| Formula | Symmetry | Case | experiment | Functional | Remark | Result |
|---|---|---|---|---|---|---|
| Ra₆VO₈ | Fm3̄m, No. 225 | - | - | r2SCAN | - | bulk modulus 71 GPa |
| W₃B₂ | P4/mbm, No. 127 | - | - | r2SCAN, with faces that a learned potential relaxed and DFT didn't | - | formation energy of a 5 nm particle, from slabs that a learned potential relaxed and DFT didn't 0.023 eV per atom |
| alpha-molybdenum(VI) oxide | - | - | - | r2SCAN | - | magnetic moment 0.00 μB/atom |
| Rb₂AgVS₄ | Fddd, No. 70 | - | - | G0W0@r2SCAN (with r2SCAN's spin-orbit coupling added) | - | computed least direct gap by G0W0 with spin-orbit coupling 2.89 eV; computed excess of the least direct gap over the band gap by G0W0 with spin-orbit coupling 0.09 eV |
| Sc2GeS | R-3m | (10-14) surface | - | r2SCAN | - | surface energy 0.76 J/m2 |
| niobium monosulfide(101̄1) surface | P6̄m2, No. 187 | - | - | r2SCAN | - | surface energy 1.14 J/m2 |
| Ag₄Cu₄Al₈Te₁₅Se | P1, No. 1 | - | - | HSEsol | - | computed band gap with spin-orbit coupling 1.86 eV; density 5.39 g/cm³; energy above competing phases 11 meV/atom |
| Bi7TiSb24S48 | Cm | - | - | r2SCAN+rVV10 | - | volume 24.7 Å³/atom |
| Mg₄CdSe₅ | P3m1, No. 156 | K_Cd | - | the study of a defect (r2SCAN+rVV10, against HSE06's band edges) | - | defect's formation energy in mid-gap, under the growth that favours it 1.21 eV |
| Mg₂Ag₆Ga₃(100) surface | P1̄, No. 2 | - | - | r2SCAN | - | work function 4.21 eV |
| Cu3Si | P63/mmc | - | - | r2SCAN | - | shear modulus 64 GPa; Young's modulus 169 GPa |
| Mg₂Zr₃TiC₂ | R3m, No. 160 | - | - | r2SCAN | - | formation energy -0.53 eV/atom |
| SnGeSe₂ | Pmc2₁, No. 26 | - | - | r2SCAN+rVV10 | - | formation energy -0.34 eV/atom |
| Sr3GaN3 | P63/m | - | - | r2SCAN | - | formation energy -0.81 eV/atom |
| YCu₄Al(110) surface | Cmmm, No. 65 | - | - | r2SCAN | - | surface energy 1.55 J/m2 |
| MgZr₈ | Cmcm, No. 63 | - | - | r2SCAN | - | magnetic moment 0.00 μB/atom |
| TiTa4Nb4 | I4/mmm | (301) surface | - | r2SCAN+rVV10 | - | work function 4.76 eV |
| Pt | Fm-3m | (111) surface | Pt (Fm-3m): mean surface energy = 2.28 J/m² (at the melting point) | r2SCAN+rVV10 | - | surface energy 2.09 J/m2 |
| Mn₂Ga₂Ge | C2/m, No. 12 | - | - | r2SCAN | - | magnetic moment 0.00 μB/atom |
| PrPd5Al2 | I4/mmm | - | - | r2SCAN | - | bulk modulus 136 GPa |
| CsAgZrTe₃ | Cmcm, No. 63 | - | - | HSE06 | - | computed least direct gap 0.25 eV; computed band gap with spin-orbit coupling 0.05 eV |
| Li3Mn4Fe2O12 | P-1 | - | - | HSE06 | - | computed band gap 1.93 eV |
| Fe₃Co₂ | R3̄m, No. 166 | - | - | r2SCAN | - | volume 11.4 Å³/atom |
| TiTa₃C₄ | Pm3̄m, No. 221 | - | - | r2SCAN | - | density 12.18 g/cm³; energy above competing phases 0 meV/atom; cohesive energy 8.16 eV/atom; states at Fermi level 0.29 per eV per atom |
| CaPbTe2 | R-3m | neutral Pb vacancy, Pb-rich | - | r2SCAN+rVV10 | - | formation energy 2.19 eV |
| Na₂BaTa₂O₇ | I4/mmm, No. 139 | - | - | r2SCAN+rVV10 | with most of the surface rearranged | elongation of the equilibrium shape 1; flatness of the equilibrium shape 1.76; share of the equilibrium shape on its main form of face 46 %; mean surface energy of the equilibrium shape 0.92 J/m²; formation energy of a 5 nm particle -2.880 eV per atom; sphericity of the equilibrium shape 0.85 |
| Eu₂PBr₂ | P3̄m1, No. 164 | - | - | r2SCAN+rVV10 | - | density 5.42 g/cm³; energy above competing phases 36 meV/atom; cohesive energy 4.17 eV/atom; states at Fermi level 1.12 per eV per atom |
| 24R-silicon carbide | - | Co_Si | - | the study of a defect (r2SCAN, against HSE06's band edges) | - | defect's formation energy in mid-gap, under the growth that favours it 3.69 eV |
| CaGa₂Si₂O₈ | C2/c, No. 15 | - | - | r2SCAN | - | magnetic moment 0.00 μB/atom |
| Pd₆CuSb(312̄) surface | C2/m, No. 12 | - | - | r2SCAN | - | work function 4.94 eV |
| Rb2Sn3O7 | Pnma | - | - | G0W0@r2SCAN, before the exciton | - | computed band gap by G0W0, before the exciton 4.05 eV |
| Ti₄CH₃ | R3̄m, No. 166 | - | - | r2SCAN | - | density 4.50 g/cm³; energy above competing phases 70 meV/atom; cohesive energy 4.73 eV/atom; states at Fermi level 0.49 per eV per atom |